With DD-r2SCAN, we obtain for interstitial Ru in alpha-Al2O3 [R-3c] (net spin 1 μB at charge -1 and 0 μB at charge -2) (remark: one charge is never the lowest (negative U); such barriers missed their lab check, and real ones can be far lower) a classical activation energy for electron capture at charge -1, from the CC diagram of 0.07 eV and a Marcus barrier for conduction-band electron capture by the -1 charge state of 0.05 eV.
With r²SCAN, we obtain for nitrogen at an interstitial site in 4H-silicon carbide (4H polytype, charge 0, Cs symmetry, local vibrational mode: the 4th highest of 4, in a phonon gap) a fractional contribution of the defect's nitrogen atom to the kinetic energy of the mode of 0.16, a mode KE fraction on one C (1.38 Å from defect N) of 0.14, a mode KE fraction on one Si (1.68 Å from defect N) of 0.12, a mode KE fraction on one Si (1.71 Å from defect N) of 0.11, a kinetic energy fraction of the mode localized on a C atom near the defect of 0.07 and a squared amplitude of the normalized mass-weighted eigenvector on a nearby Si atom (larger value of 2 such atoms) of 0.07.
With r2SCAN + T-matrix and Boltzmann transport, we obtain for a molybdenum substitutional on boron in c-boron phosphide (N_defect = 1e20 cm^-3, charge state -1, free-carrier scattering omitted) (remark: this method missed its lab check on dopants that give free carriers) a mean phonon-defect scattering rate at 1.5 THz (force-constant perturbation only) of 0.076 ns⁻¹, a mean phonon-defect scattering rate at 2 THz (force-constant perturbation only) of 0.24 ns⁻¹, a mean phonon-defect scattering rate at 3 THz (force-constant perturbation only) of 1.3 ns⁻¹, a mean phonon-defect scattering rate at 4 THz (force-constant perturbation only) of 4.4 ns⁻¹, a mean phonon-defect scattering rate at 6 THz (force-constant perturbation only) of 94 ns⁻¹ and a mean phonon-defect scattering rate at 8 THz (force-constant perturbation only) of 170 ns⁻¹.
Calculations on Si-for-Mo substitution at the CSL interface of tetragonal MoSi₂(110) and TiN(111) (N-terminated) (substituting on the most open Mo site, one antisite atom per 0.71 nm², matched at 4:9 surface cells, rotated by 0.1°, TiN strained by 0.9% and 0.6%) with r²SCAN (remark: not checked against measurements; an idealized interface, with no sites tried inside the TiN; the antisite atom relaxes over 1 Å off that site) yield a bulk-to-segregation-site energy difference for the solute, substitutional in bulk MoSi₂ as reference (negative = exothermic segregation) of -2.70 eV.
Calculations on randomly placed Ru atoms on Si sites in RuSi [Pm-3m] (2.8 per 100 lattice sites, or 6% of the Si sites, atoms at rest, averaged over directions) with r2SCAN + Kubo-Greenwood on PBEsol geometries (remark: not checked against measurements; over 15% unsure, as the sampled cells differ) yield a residual (zero-temperature) resistivity of 83.0 μΩ cm and a concentration-normalised residual resistivity of the defects of 29 μΩ cm per % of sites.
With rev-vdW-DF2, we obtain for the band of the Si-Si stretch of Si bonded to three C and Si (mixed with the motion of the slab's own bonds; one mode per cell) at the reacting site after the step Si-H* + SiMe3Cl → Si-SiMe3* + HCl on (2×1)-reconstructed Si(100) surface with each dimer atom capped by a single H (computational cell 1.2 nm² in area) (remark: not checked against measurements; the product may have lower forms; less sure, as it couples to atoms that were held) an out-of-plane IR intensity per cell of 0.2 km/mol.
Calculations on Sn substituting for Hf at the I2 intrinsic stacking fault on (0001) in hafnium (Hf) [P6₃/mmc, no. 194] with RPBE on r2SCAN geometries (remark: not checked against measurements) yield a ΔE_seg (site adjacent to the fault plane, nearest position, negative = segregation favored) of -0.416 eV.
Calculations on an aluminum substitutional on lead in orthorhombic perovskite PZO [Pbam, no. 55] (Wyckoff letter h, multiplicity 4, 8-fold coordinated by O, mean bond length 2.73 Å) with DD-RSH-CAM (remark: a lower state may be missing; a further charge may be stable; this method missed its lab check) yield a most positive stable charge state of 1 e and a minimum stable charge q_min of -1 e.
With r2SCAN-D4//ωB97X-D3(BJ), we obtain for the reaction GeH₂Cl(g) + e⁻ → GeH₂⁻(g) + Cl(g) (remark: not checked against measurements) a thermodynamic energy threshold E_thr at 0 K of 1.97 eV.
With scalar-relativistic PBE0, we obtain for an isolated system of one neutral germanium atom and one neutral gold atom (lowest-energy state found, with respect to the isolated atoms) (remark: not checked against measurements) an energy relative to the separated atoms at R = 0.35 Å of 8711.4 eV, an energy relative to the separated atoms at R = 0.4 Å of 5972.9 eV, an energy relative to the separated atoms at R = 0.45 Å of 4219.5 eV, an energy relative to the separated atoms at R = 0.5 Å of 3021.4 eV, an energy relative to the separated atoms at R = 0.6 Å of 1583.6 eV and an energy relative to the separated atoms at R = 0.7 Å of 886.1 eV.
With r2SCAN+rVV10, we obtain for wurtzite AlN with Zr on 6.25% of the cation sites and compensating vacancies on 2.08% of the cation sites ((0001) film at +2% biaxial strain, one quasi-random Al44Zr3N48 cell) a mean Born effective charge of Al, ⊥ c of 2.57 e, an average Born effective charge of Al along the c axis of 2.77 e, a mean Born effective charge of Zr, ⊥ c of 3.70 e, an average Born effective charge of Zr along the c axis of 4.32 e, a mean Born effective charge of N, ⊥ c of -2.59 e and an average Born effective charge of N along the c axis of -2.81 e.
With harmonic transition-state theory on rev-vdW-DF2, we obtain for the reaction Mo(Cp)* → Mo(cyclo[CCHCHCHCH])* + H* on Mo(111) (remark: this method missed its lab check on barriers) a log10 k_fwd (s⁻¹) at 200 °C of 1.3, a log10 k_fwd (s⁻¹) at 300 °C of 3.3, a log10 k_fwd (s⁻¹) at 400 °C of 4.7 and a log₁₀(k_−1/s⁻¹), reverse step, per site with θ = 1 for each reacting adsorbate, T = 300 °C of 4.3.